DFT-r2SCAN run on LiMgPO4 (lithium magnesium phosphate) [Pnma, orthorhombic], on the r2SCAN+D4 structure finished: high-frequency dielectric constant ε_∞ = 2.59
revPBE+D3 run on 6H-perovskite Ba3MgSb2O9 finished: high-frequency dielectric constant ε_∞ = 3.98
DFT-r2SCAN run on rock-salt lithium fluoride, on the r2SCAN+D4 structure finished: high-frequency dielectric constant ε_∞ = 2.00; vs measured: electronic permittivity = 1.9 (table mostly at 300 K)
r²SCANh run on BaSO4 (barium sulfate) [Pnma, orthorhombic] finished: high-frequency dielectric constant ε_∞ = 2.66